Calculated properties

1. clean molybdenum (110) surface, reaction SiH3* → SiH2* + H* (further dissociation; following SiH4 → SiH3* + H*; the grafted Si is bonded to three Mo of the surface), surface supercell of 1.12 nm²: rev-vdW-DF2//r2SCAN+rVV10 (remark: not checked against measurements) net energy change on reaction, ΔE -0.21 eV, ΔE to the best-site product found -0.41 eV
2. bare Cu(111), reaction HfCp(NMe2)3 → C11H22HfN3* + H* (by C-H scission; HfCp(NMe2)3 = (cyclopentadienyl)tris(dimethylamido)hafnium) at a full inhibitor layer of butanethiol (bound by BuSH → C4H9S* + ½ H2; 6.1 per nm²), less one molecule per cell,, 1.48 nm² cell: rev-vdW-DF2//r2SCAN+rVV10 (remark: not checked against measurements; a product has no bond to the surface, and might desorb; a surface atom is drawn up, over an unknown barrier) adsorbed-product state energy with respect to the isolated reactants 1.94 eV
3. the reaction Al(C2H5)3Cl* → Al(C2H5)3* + Cl* on Al-terminated θ-CuAl2(001): rev-vdW-DF2 (remark: this method puts whole depositions too far uphill) ΔE_rxn (species adsorbed separately) -0.07 eV
4. the reaction Ru(PF3)3* → Ru(PF3)2* + PF3* on Ru/Si-terminated CsCl-type RuSi(110): rev-vdW-DF2 (remark: this method puts whole depositions too far uphill) ΔE_rxn (species adsorbed separately) 0.07 eV
5. the reaction Ru(cod)(CO)2* → Ru(cod)(CO)* + CO* on Ru(0001), cod: 1,5-cyclooctadiene: RPBE//rev-vdW-DF2 (remark: this method puts whole depositions too far uphill) ΔE_rxn (species adsorbed separately) -0.46 eV
6. the reaction Al(CH3CH(CH2)CH3)2Cl* → Al(CH3CH(CH2)CH3)2* + Cl* on Al/Ni-terminated NiAl(110): rev-vdW-DF2 (remark: this method puts whole depositions too far uphill) ΔE_rxn (species adsorbed separately) 0.18 eV
7. the reaction CH2NH* → CH2N* + H* on Si-terminated HfSi(210) (axes b < c < a): optB88-vdW//rev-vdW-DF2 (remark: not checked against measurements) ΔE_rxn (species adsorbed separately) -0.21 eV
8. amorphous SiO₂ with a methylated surface, used as a model of SiOCH, having 2.8 Si-CH₃ and 1.4 OH per square nanometer, reaction [C2H3O2]* + Ru(dmbd)(CO)3 → [C2H3O2]Ru(dmbd)(CO)2* + CO (Ru(dmbd)(CO)3 = tricarbonyl(2,3-dimethylbutadiene)ruthenium) at a full inhibitor layer of acetic acid (bound by AcOH + OH* → C2H3O2* + H2O; 0.7 per nm²), supercell area of 1.45 nm²: HSE06-D3(BJ)//r2SCAN+rVV10 (remark: not checked against measurements; one patch of a glass that a learned potential made; the slab may have a lower form) adsorbed-product state energy with respect to the isolated reactants 1.05 eV, reaction energy between isolated reactants and isolated products 0.95 eV